Simulation summary

We ran LAK + Landauer transport on interstitial N at the asymmetric 52.2° grain boundary (3 -4 0)/(2 -11 10) (Σ75) in bcc Mo (site ranked 3 of 147 from the most stable by a learned potential, 0.67 solute atoms per nm²) (remark: the same calculation in r2SCAN missed its lab check on pure metals' clean boundaries) and found that its additional specific resistance due to the solute is 0.015 fΩ m², its RA is 1.01 fΩ m², its average reflection probability R for electrons incident from the (3 4̄ 0) grain is 53.9 %, its average reflection probability R for electrons incident from the (2 1̄1 10) grain is 53.2 % and its ballistic Landauer conductance per unit area is 0.5282 ×10¹⁵ S/m².